Simulation summary

We ran ωB97X-D3(BJ) on the insertion SiH$_2$I$_2$(g) + SiH$_2$(g) → SiH$_2$ISiH$_2$I(g) and found that its Si-I distance (reacting bond in the first reactant) is 2.41 Å, its Si-I Mayer bond order (reacting bond in the first reactant) is 1.18 and its Hirshfeld charge on the Si in the first reactant is 0.24 e.
We ran ωB97X-D3(BJ) on the SiH$_2$I$_2$ + BH$_3$ → SiH$_3$I + BH$_2$I TS (ligand exchange, gas phase) (singlet PES) and found that its Si-I distance (breaking bond) is 2.65 Å, its Si-I Mayer bond order (breaking bond) is 0.68, its B-H distance (breaking bond) is 1.25 Å, its B-H Mayer bond order (breaking bond) is 0.62, its Si-H distance (forming bond) is 1.82 Å and its Si-H Mayer bond order (forming bond) is 0.31.
We ran ωB97X-D3(BJ) on the gas-phase ligand-exchange TS for TiI4 + Si2H6 → TiHI3 + SiH3SiH2I (singlet pathway) and found that its Si-I distance (forming bond) is 2.67 Å and its Si-I Mayer bond order (forming bond) is 0.64.
When the homogeneous gas reaction in which SiH$_3$N(CH$_3$)$_2$ and SiH$_2$I$_2$ swap ligands to yield SiH$_3$I and SiH$_2$IN(CH$_3$)$_2$ is calculated with ωB97X-D3(BJ), the Si-I distance (new bond in the first product) is 2.42 Å, the Si-I Mayer bond order (new bond in the first product) is 1.14, the Hirshfeld charge on the Si in the first product is 0.28 e, the Si-N distance (new bond in the second product) is 1.70 Å, the Si-N Mayer bond order (new bond in the second product) is 1.20 and the Hirshfeld charge on the Si in the second product is 0.32 e.
We ran ωB97X-D3(BJ) on the complex between the products HfClI$_3$ and SiI(OSiH$_3$)$_3$ of the gas-phase reaction of HfI$_4$ with SiCl(OSiH$_3$)$_3$ (singlet; second reactant: a molecular model of a chloride; surface modeled: silica) and found that its Si-I distance (bond that the reaction forms) is 2.42 Å and its Si-I Mayer bond order (bond that the reaction forms) is 1.03.
When gaseous SiI(OMe)2 (name: iododimethoxosilicon) is calculated with ωB97X-D3(BJ), the Si-I distance is 2.467 Å, the Si-O distance (center to ligand) is 1.629 Å, the I-Si-O angle is 110 degrees and the O-Si-O angle is 105 degrees.
When the abstraction reaction SiH$_2$I$_2$ + SiH$_3$ → SiH$_2$I + SiH$_3$I in the gas phase is calculated with ωB97X-D3(BJ), the Si-I distance (new bond in the second product) is 2.42 Å, the Si-I Mayer bond order (new bond in the second product) is 1.14 and the Hirshfeld charge on the Si in the second product is 0.28 e.
When the gas-phase transition structure for abstraction by H from SiH$_2$I$_2$, forming SiH$_2$I and HI (reaction path with 2S+1 = 2) is calculated with ωB97X-D3(BJ), the Si-I distance (breaking bond) is 2.58 Å, the Si-I Mayer bond order (breaking bond) is 0.84, the H-I distance (forming bond) is 1.86 Å and the H-I Mayer bond order (forming bond) is 0.55.
We ran ωB97X-D3(BJ) on the activated complex of the gas-phase reaction in which Si$_2$H$_6$ silylates SiH$_2$I$_2$ to yield SiH$_3$SiH$_2$I and SiH$_3$I (singlet PES) and found that its Si-I distance (breaking bond) is 2.75 Å, its Si-I Mayer bond order (breaking bond) is 0.61, its Si-Si distance (breaking bond) is 2.50 Å, its Si-Si Mayer bond order (breaking bond) is 0.51, its Si-Si distance (forming bond) is 2.52 Å and its Si-Si Mayer bond order (forming bond) is 0.54.
When the activated complex in the gas-phase reaction between HfI$_4$ and SiCl(OSiH$_3$)$_3$ yielding HfClI$_3$ and SiI(OSiH$_3$)$_3$ (singlet path; second reactant: a molecular model of a chloride; surface modeled: silica) is calculated with ωB97X-D3(BJ) (remark: another of the model's groups binds in the highest saddle, which may lie too low), the Si-I distance (forming bond) is 2.68 Å and the Si-I Mayer bond order (forming bond) is 0.70.
When the TiI4 + Si2Cl6 → Ti(SiCl3)I3 + SiCl3I silylation transition state in the gas phase (singlet pathway) is calculated with ωB97X-D3(BJ), the Si-I distance (forming bond) is 2.60 Å and the Si-I Mayer bond order (forming bond) is 0.76.
When the gas-phase ligand exchange SiCl4 + SiH2I2 → SiCl3I + SiH2ClI is calculated with ωB97X-D3(BJ), the Si-I distance (new bond in the first product) is 2.39 Å, the Si-I Mayer bond order (new bond in the first product) is 1.24, the Hirshfeld charge on the Si in the first product is 0.29 e, the Si-Cl distance (new bond in the second product) is 2.04 Å, the Si-Cl Mayer bond order (new bond in the second product) is 1.18 and the Hirshfeld charge on the Si in the second product is 0.30 e.